DFT (r2SCAN) predicts that Li9SrAl3 (C2/m) has a density of 1.44 g/cm³, an energy above competing phases of 19 meV/atom, a cohesive energy of 2.16 eV/atom and a states at Fermi level of 0.41 per eV per atom.

r2SCAN, from the optical spectrum predicts that Mn₄Co₅Ga (P4/mmm) has a plasma energy of the free electrons of 3.21 eV.

HSE06+D3 predicts that antimony triselenide (Pnma) has a formation energy of -0.3 eV per atom. In the lab, it shows a formation enthalpy of -127.7 kJ/mol (298 K).

DFT (r2SCAN) gives TiMo₇(310) surface (Im-3m) a surface energy of 3.3 J/m².

hybrid DFT (HSE06) gives BaCa2MgSi2O8 (P-3) a calculated band gap of 7.0 eV.

DFT (PBEsol) predicts that Sc₂N(10-14) surface (R-3m) has a surface energy of 1.3 J/m².

BSE on r2SCAN gives AgPS3 (C2/m) a linear dichroism of the P K edge of 0.98 Mb and a depth of the P K edge's first peak under the conduction band by the Bethe-Salpeter equation of 0.9 eV.

DFT (PBEsol) predicts that Ti₂GaN (P6₃/mmc) has a density of 5.88 g/cm³, an energy above competing phases of -55 meV/atom and a states at Fermi level of 0.41 per eV per atom. In the lab, Ti2GaN (P63/mmc) shows a density of 5.73 g/cm³ (hexagonal, calculated from lattice parameters).

r2SCAN+rVV10 gives Ca₂LaIr(041) surface (Cmcm) a work function of 2.9 eV.

DFT (r2SCAN) predicts that Mg₂GaPN₄(110) surface (Pmn2₁) has an ionization energy of 4.5 eV.

r2SCAN+U predicts that Zr₂MoO₆ (P-1) has a volume of 11 Å³ per atom.

DFT (r2SCAN) gives Ba₆Mg₁₁F₃₄ (P-1) a formation energy of -4.0 eV per atom.